DFT results

Task: estimate the hybrid DFT (HSE06) result for the (100) MoZr$_2$N$_3$ surface (C2/m) (11.4 Å thick layer).
Answer: calculated E$_g$ 0.00 eV

Q: What does DFT-LDA give for FeMn$_2$Ge$_3$ (Cmmm)?
A: The net magnetic moment μ is 0.86 Bohr magnetons per atom.

Task: estimate the DFT (r2SCAN) result for the (100) Pd$_2$Sc$_2$Ca surface (P4/mbm) (11.7 Å thick layer).
Answer: surface formation energy 1.14 J/m2

Task: estimate the HSE12 result for the (100) Pt$_5$Rh surface (Cmmm) (9.7 Å thick layer).
Answer: work function Φ 5.69 eV

Q: What does r2SCAN+rVV10 give for substitutional gold on the cobalt site in AlCuCoTa (P4mm) (1 of 8 replaced)?
A: The ΔE$_{sub}$ is 0.85 eV.

Q: What does DFT (PBEsol) give for the (11-20) surface of RhAl3 (P63/mmc) (8.5 Å film)?
A: The work function Φ is 4.54 eV.

Q: What does DFT (PBEsol) give for substitutional scandium on the zirconium site in Al$_5$Ni$_2$Zr (C2/m) (1 of 4 replaced)?
A: The average DOS within approximately ±0.4 eV of the Fermi level is 0.329 states/eV per atom.

Task: estimate the hybrid DFT (HSE06) result for the (11$\bar{2}$0) Bi$_2$UO$_6$ surface (P$\bar{3}$m1) (3.9 Å thick layer).
Answer: CBM depth below vacuum 3.08 eV

Task: estimate the sX-LDA result for the (101) surface plane of hafnium diantimonide (HfSb$_2$) (I4/mcm) (11.3 Å thick layer).
Answer: work function Φ 4.63 eV

Task: estimate the HISS result for the (010) GaAg$_2$S$_3$ surface (Cc) (17.9 Å thick layer).
Answer: calculated E$_g$ 0.00 eV

Task: estimate the DFT (PBEsol) result for a (001) film of NiHfAs2 (about 13 Å thick (on the ordered crystal's own axes), with P for the outermost As).
Answer: average DOS within approximately ±0.2 eV of the Fermi level 0.519 states/eV per atom

Task: estimate the DFT-LDA result for ordered Hf$_{0.75}$Ti$_{0.25}$SSe (Pm) (remark: doubtful: it includes the strain energy of another functional's geometry).
Answer: E$_{form}$ -1.52 eV atom⁻¹

Q: What does SevenNet-l3i5 (machine-learned potential) give for Ni$_3$PdTi$_2$ZrP$_4$ (Pm)?
A: The polycrystalline shear wave velocity is 3.137 km s⁻¹ and the Θ$_D$ (elastic) is 431.2 K.

Task: estimate the DFT (PBEsol) result for the (0001) surface of D019 MoCo3 (P63/mmc) (8.1 Å film).
Answer: average distance from each atom to its closest neighbor 2.425 angstrom, film thickness (nucleus to nucleus) 5.994 angstrom and shortest interatomic distance 2.423 angstrom

Experiment gives undoped MgTe (β, wurtzite, P63mc) a band gap of 3.49 eV (direct).
Task: estimate the PBEsol+D3(BJ) result for substitutional lithium on the magnesium site in wurtzite magnesium telluride (dopant: Li, 5.56%).
Answer: calculated largest energy gap near the Fermi level 2.423 eV and calculated energy gap between occupied and unoccupied states 0.000 eV

Task: estimate the DFT-LDA result for the (010) AlYN$_2$ surface (Pna2$_1$) (7.0 Å thick layer).
Answer: ionization energy 4.30 eV

Q: What does DFT-LDA give for CoPtAl6 (Cm)?
A: The net magnetic moment μ is 0.10 Bohr magnetons per atom.

Q: What does hybrid DFT (HSE06) give for the (10$\bar{1}$0) Cs$_3$F$_2$Cl surface (P$\bar{3}$m1) (15.2 Å thick layer)?
A: The calculated E$_g$ is 5.37 eV.

Task: estimate the DFT (r2SCAN) result for a neutral As vacancy (site 2 of 3) in La2RuPt3As4 (P-4m2) (30-atom cell).
Answer: average DOS within approximately ±0.4 eV of the Fermi level 0.573 states/eV per atom

Task: estimate the HSE12 result for the (100) PtCs$_2$F$_4$Cl$_2$ surface (I4/mmm) (3.5 Å thick layer).
Answer: calculated E$_g$ 4.42 eV

Q: What does EV93 give for substitutional sodium on the magnesium site in GaMg$_2$SbN$_4$ (Pmn2$_1$) (1 of 8 replaced)?
A: The total spin magnetic moment of the cell is 0.998 Bohr magnetons and the largest single-site spin moment (m$_{max}$) is 0.229 Bohr magnetons.

Q: What does DFT (r2SCAN) give for Rb substituting for Sr in SrCuP (P-6m2) (1 in 8)?
A: The average DOS within approximately ±0.4 eV of the Fermi level is 0.162 states/eV per atom.

Q: What does DFT (PBEsol) give for a neutral Al vacancy (next to 8 Al, 3 Nb and 1 W) in NbWAl6 (C2/m) (24-atom cell, from the pure elements)?
A: The E$_f$ is 1.59 eV.

Q: What does DFT (PBEsol) give for a neutral indium antisite on the yttrium site in In$_5$PdY$_3$ (P31m) (27-atom host supercell, chemical potentials taken from the elemental phases)?
A: The E$_f$ is 2.11 eV.